Compound & Symmetry & Functional & Result \\
\hline
Y4Ta3NbO16 & No. 5 & r2SCAN meta-GGA & hole effective mass (harmonic mean over directions) 1.862 mₑ \\
C8Br8O2Te2 & No. 2 & rVV10 & hole effective mass (harmonic mean over directions) 1.292 mₑ; G_VRH 6.10 GPa; Hill-averaged Young's modulus 16.08 GPa; ν_H 0.318 \\